Computed values

Ni2PdAl2 (P4/mbm) / DFT-r2SCAN / unscreened plasma energy of free electrons 5.32 eV / least unscreened plasma energy over polarisations 4.83 eV / lowest plasmon 16.65 eV / plasmonic quality −ε1/ε2 at 633 nm 0.32 / sunlight absorbed by an opaque piece 39 % / daylight through a 10 nm film 30 %
Y2PdGe (Amm2) / DFT-r2SCAN / unscreened plasma energy of free electrons 2.84 eV / least unscreened plasma energy over polarisations 1.48 eV / lowest plasmon 13.67 eV / sunlight absorbed by an opaque piece 48 % / daylight through a 10 nm film 28 % / width of hyperbolic range 0.11 eV
ScMg14Zr (P4/mmm) / DFT-r2SCAN / unscreened plasma energy of free electrons 3.67 eV / least unscreened plasma energy over polarisations 3.30 eV / lowest plasmon 11.45 eV / plasmonic quality −ε1/ε2 at 633 nm 0.90 / sunlight absorbed by an opaque piece 28 % / daylight through a 10 nm film 22 %
ScMg4Zn5 (P4/mmm) / DFT-r2SCAN / unscreened plasma energy of free electrons 6.05 eV / least unscreened plasma energy over polarisations 5.52 eV / lowest plasmon 12.47 eV / plasmonic quality −ε1/ε2 at 633 nm 1.0 / sunlight absorbed by an opaque piece 22 % / daylight through a 10 nm film 21 %
NiTeS2 (R-3m) / DFT-r2SCAN / unscreened plasma energy of free electrons 3.71 eV / lowest plasmon 20.61 eV / plasmonic quality −ε1/ε2 at 633 nm 0.30 / sunlight absorbed by an opaque piece 39 % / daylight through a 10 nm film 33 % / mean interband ε2 from 800 to 2500 nm 39
ScHf2Zr4Ti (P4/mmm) / DFT-r2SCAN / unscreened plasma energy of free electrons 4.27 eV / least unscreened plasma energy over polarisations 4.16 eV / lowest plasmon 8.04 eV / plasmonic quality −ε1/ε2 at 633 nm 0.36 / sunlight absorbed by an opaque piece 37 % / daylight through a 10 nm film 28 %
PtCu (P-6m2) / DFT-r2SCAN / unscreened plasma energy of free electrons 7.15 eV / least unscreened plasma energy over polarisations 5.26 eV / lowest plasmon 13.11 eV / plasmonic quality −ε1/ε2 at 633 nm 0.55 / sunlight absorbed by an opaque piece 30 % / daylight through a 10 nm film 25 %
Y2RhCu (Amm2) / DFT-r2SCAN / unscreened plasma energy of free electrons 4.20 eV / least unscreened plasma energy over polarisations 3.39 eV / lowest plasmon 11.99 eV / plasmonic quality −ε1/ε2 at 633 nm 0.12 / sunlight absorbed by an opaque piece 41 % / daylight through a 10 nm film 27 %
MgZrRh (Pnma) / DFT-r2SCAN / unscreened plasma energy of free electrons 3.75 eV / least unscreened plasma energy over polarisations 3.30 eV / lowest plasmon 14.59 eV / sunlight absorbed by an opaque piece 44 % / daylight through a 10 nm film 26 % / width of hyperbolic range 0.00 eV
BaRh2In2 (P4/nmm) / DFT-r2SCAN / unscreened plasma energy of free electrons 2.97 eV / least unscreened plasma energy over polarisations 2.12 eV / lowest plasmon 10.51 eV / plasmonic quality −ε1/ε2 at 633 nm 0.30 / sunlight absorbed by an opaque piece 39 % / daylight through a 10 nm film 29 %
HfMo2 (Fd-3m) / DFT-r2SCAN / unscreened plasma energy of free electrons 5.13 eV / lowest plasmon 10.33 eV / sunlight absorbed by an opaque piece 36 % / daylight through a 10 nm film 10 % / mean interband ε2 from 800 to 2500 nm 34
RhGaAl (I4mm) / DFT-r2SCAN / unscreened plasma energy of free electrons 4.81 eV / least unscreened plasma energy over polarisations 4.35 eV / lowest plasmon 1.01 eV / interband onset 1.01 eV / width of clear window above plasmon 0.00 eV / sunlight absorbed by an opaque piece 54 %
BaMg2CoH8 (P-3m1) / DFT-r2SCAN / unscreened plasma energy of free electrons 2.73 eV / lowest plasmon 1.65 eV / width of clear window above plasmon 0.00 eV / sunlight absorbed by an opaque piece 67 % / daylight through a 10 nm film 93 % / width of hyperbolic range 0.08 eV
Ti4Ta2Nb2W (P-1) / DFT-r2SCAN / unscreened plasma energy of free electrons 4.06 eV / least unscreened plasma energy over polarisations 3.81 eV / lowest plasmon 9.94 eV / plasmonic quality −ε1/ε2 at 633 nm 0.30 / sunlight absorbed by an opaque piece 35 % / daylight through a 10 nm film 29 %
Ca2Cu2Sn (Immm) / DFT-r2SCAN / unscreened plasma energy of free electrons 3.25 eV / least unscreened plasma energy over polarisations 3.05 eV / lowest plasmon 11.91 eV / plasmonic quality −ε1/ε2 at 633 nm 0.63 / sunlight absorbed by an opaque piece 41 % / daylight through a 10 nm film 30 %
YCu4Al8Si (I4/mmm) / DFT-r2SCAN / unscreened plasma energy of free electrons 4.64 eV / least unscreened plasma energy over polarisations 3.32 eV / lowest plasmon 15.89 eV / sunlight absorbed by an opaque piece 39 % / daylight through a 10 nm film 23 % / width of hyperbolic range 0.00 eV